First-principles data

Calculations on an isolated pair of neutral Os atoms (lowest electronic state found, spin-unrestricted) with scalar-relativistic CCSD(T) (remark: unlike r2SCAN's) yield an excess of α over β electrons at an interatomic distance of 2 Å of 2. With scalar-relativistic r2SCAN, we obtain for the isolated neutral Ne–Cs diatomic system (lowest electronic state found, spin-unrestricted) (remark: the basis may hold a barely bound electron too tightly) an excess of α over β electrons at an interatomic distance of 0.35 Å of 1.